Calculated properties

Sr<sub>2</sub>RuFeO<sub>6</sub> (space group P4/mmm, tetragonal) ([110] axis strained uniaxially by +0.75%) was studied in DFT-PBEsol, where its lattice constant a equals 5.528 Å, its lattice constant c equals 3.790 Å, its density equals 6.140 g/cm³, its mean distance to the nearest neighbour equals 2.078 Å, its shortest distance from Sr to its first shell of neighbours equals 2.715 Å and its longest distance from Sr to its first shell of neighbours equals 2.764 Å. Within PET-OMat-S (machine-learned potential), TaNbMo<sub>2</sub>Co<sub>12</sub> (space group P-6m2, hexagonal) is found to have a bulk modulus of 227 GPa. Within PET-OMat-S (machine-learned potential), SnSi<sub>4</sub>Ge<sub>5</sub> (space group I-4, tetragonal) is found to have a shear modulus (Hill average) of 46.44 GPa, a Young's modulus (Hill average) of 112.6 GPa, an elastic constant C11 of 118.5 GPa, an elastic constant C12 of 34.29 GPa, an elastic constant C13 of 42.62 GPa and an elastic constant C33 of 111.4 GPa. body-centered cubic strontium was studied in revPBE, where its theoretical band gap equals 0.0 eV. Measurements on Sr (fcc, Fm-3m) find a band gap of 0 eV (a metal, no gap). cubic perovskite BZO ([111] axis strained uniaxially by -1.2%) was studied in GLLB-SC, where its mean electron effective mass equals 0.57 m_e. In<sub>2</sub>Al<sub>3</sub>AsSb<sub>4</sub> (space group Imm2, orthorhombic) was studied in MACE-MPA-0 (machine-learned potential), where its formation energy equals -0.2 eV/atom. Within DFT-PBE, Sc<sub>4</sub>InN<sub>5</sub> (space group R-3m, rhombohedral) ((0001) in-plane biaxial strain of +1.6%) is found to have a volume of 12 Å³/atom. MgCdO<sub>2</sub> (space group P4/mmm, tetragonal) was studied in DFT-PBEsol, where its volume equals 12 Å³/atom.